Computed values

[WC] Zn4Co3 (R-3m): spin polarisation near the Fermi level = -55.43 %, largest spin moment on one atom = 1.720 μB
[r2SCAN meta-GGA] InSnO4 (I-4m2), -3.6% (110) biaxial strain: strain normal to the (110) plane = 4.952 %
[PBEsol+D3(BJ)] ZnRb2F2I2 (I4/mmm) (remark: doubtful): hole mass (harmonic mean over directions) = 1.008 m_e
[HSE06 hybrid DFT] Al2YLaO6 (Pmma), Pmma chemical order, 67% hetero-pairs: calculated band gap = 5.5 eV